Simulation summary

* NiAl [C2/m]: r²SCAN unscreened plasma energy of free electrons 4.92 eV, least unscreened plasma energy over polarisations 3.31 eV, lowest plasmon 17.84 eV, plasmonic quality −ε1/ε2 at 633 nm 0.36, sunlight absorbed by an opaque piece 40 %, daylight through a 10 nm film 37 %
* FePd₃Cu₂ [P4/mmm, no. 123]: r²SCAN unscreened plasma energy of free electrons 4.95 eV, plasmonic quality −ε1/ε2 at 633 nm 0.50, sunlight absorbed by an opaque piece 35 %, daylight through a 10 nm film 21 %, width of hyperbolic range 0.00 eV, mean interband ε2 from 800 to 2500 nm 40
* Mg3HfPt12 [P4/mmm]: r²SCAN unscreened plasma energy of free electrons 4.73 eV, least unscreened plasma energy over polarisations 3.95 eV, lowest plasmon 21.18 eV, sunlight absorbed by an opaque piece 36 %, daylight through a 10 nm film 12 %, width of hyperbolic range 0.00 eV
* Na₂SrSn₄ [C2/c, no. 15]: r²SCAN unscreened plasma energy of free electrons 2.39 eV, least unscreened plasma energy over polarisations 0.54 eV, lowest plasmon 12.02 eV, sunlight absorbed by an opaque piece 48 %, daylight through a 10 nm film 23 %, width of hyperbolic range 0.51 eV
* ZrFeAl₅ [P4/mmm, no. 123]: r²SCAN unscreened plasma energy of free electrons 3.58 eV, least unscreened plasma energy over polarisations 3.28 eV, lowest plasmon 16.68 eV, sunlight absorbed by an opaque piece 47 %, daylight through a 10 nm film 25 %, width of hyperbolic range 0.00 eV
* HoNi₂P₂ [I4/mmm, no. 139]: r²SCAN unscreened plasma energy of free electrons 4.31 eV, least unscreened plasma energy over polarisations 4.09 eV, lowest plasmon 18.84 eV, sunlight absorbed by an opaque piece 48 %, daylight through a 10 nm film 33 %, width of hyperbolic range 0.00 eV
* CrMn₆Ge₆ [P6/mmm, no. 191]: r²SCAN unscreened plasma energy of free electrons 3.13 eV, least unscreened plasma energy over polarisations 2.68 eV, lowest plasmon 18.55 eV, sunlight absorbed by an opaque piece 46 %, daylight through a 10 nm film 21 %, width of hyperbolic range 0.00 eV
* MgZr6In [P4/mmm]: r²SCAN unscreened plasma energy of free electrons 2.93 eV, lowest plasmon 15.78 eV, plasmonic quality −ε1/ε2 at 633 nm 0.28, sunlight absorbed by an opaque piece 38 %, daylight through a 10 nm film 24 %, width of hyperbolic range 0.00 eV